DFT results

Within DFT-r2SCAN, a Va_O[0] center in Cu3SrO4 in #123 (periodic cell with 32 atoms) is found to have a density of states within about 0.4 eV of the Fermi level of 0.229 states/eV per atom, a spin polarisation near the Fermi level of 8.07 %, a net spin moment of the cell of 4.071 μB and a largest spin moment on one atom of 0.654 μB.